DFT results

## Nb2Zn in P4/nmm
MACE-MPA-0 (machine-learned potential) results
formation energy from the elements: 0.02 eV atom⁻¹

## tetragonal B₃CPd₈ in #89
HSE06 results
formation energy from the elements: 0.09 eV atom⁻¹

## YGaN2 in P-4m2
r2SCAN results
formation energy from the elements: -1.00 eV atom⁻¹

## trigonal K₂Sb₂Th in #164
PET-OMat-S (machine-learned potential) results
formation energy from the elements: -0.55 eV atom⁻¹